formula; space group; case; experiment; functional; result
YSc2In2N5; #44; uniaxial [100] strain of -1%; -; PBE; "unit-cell parameter a 3.275 Å; lattice parameter b 4.730 Å; lattice constant c 16.46 Å; mass per unit volume 6.231 g/cm^3; average distance from each atom to its closest neighbor 2.292 Å; minimum first-shell distance around In 2.307 Å"
ordered SnS0.5Se1.5; #164; -; -; PBE+D3(BJ); "unit-cell parameter a 3.797 Å; lattice constant c 23.81 Å; mass per unit volume 5.655 g/cm^3; average distance from each atom to its closest neighbor 2.687 Å; minimum first-shell distance around Se 2.715 Å; d_max from Se to its first coordination shell 2.720 Å"
ZrPtSi2; #31; -2.4% (010) biaxial strain; -; PBE; "unit-cell parameter a 3.993 Å; lattice parameter b 5.985 Å; lattice constant c 5.221 Å; mass per unit volume 9.115 g/cm^3; average distance from each atom to its closest neighbor 2.574 Å; minimum first-shell distance around Zr 2.739 Å"
PbSrTi2O6; #225; -; -; r2SCAN; "unit-cell parameter a 7.854 Å; mass per unit volume 6.670 g/cm^3; average distance from each atom to its closest neighbor 2.126 Å; minimum first-shell distance around Sr 2.777 Å; d_max from Sr to its first coordination shell 2.777 Å"
Tb2Gd3Pt3; P63/mcm; -; -; PBE+U; "unit-cell parameter a 8.533 Å; lattice constant c 6.309 Å"
Hf2Zr2N3; #160; +1.6% (0001) biaxial strain; -; PBE; "unit-cell parameter a 3.272 Å; lattice constant c 31.62 Å; mass per unit volume 9.880 g/cm^3; average distance from each atom to its closest neighbor 2.277 Å; minimum first-shell distance around Hf 2.255 Å; d_max from Hf to its first coordination shell 2.305 Å"
TmFe8CoGe2; #141; -; -; PBE; "unit-cell parameter a 10.06 Å; lattice constant c 6.287 Å"
VO (vanadium monoxide); #166; uniaxial [0001] strain of -0.5%; unstrained VO (NaCl structure, Fm-3m): density = 5.6 g/cm³ (about 15% Schottky vacancies, pyknometry); PBE; "unit-cell parameter a 3.187 Å; lattice constant c 6.562 Å; mass per unit volume 5.777 g/cm^3; average distance from each atom to its closest neighbor 2.141 Å; minimum first-shell distance around O 2.141 Å; d_max from O to its first coordination shell 2.141 Å"